Simulation summary

orthorhombic BiCaBa₃Te₂Br (No. 71)
functional: PET-OMat-S (machine-learned potential)
remark: doubtful: the cell and its end members may not have kept one structure
excess enthalpy over a mechanical mixture of I4/mmm Ba₄BiTe₂Br and I4/mmm Ca₄BiTe₂Br: 34.53 meV/atom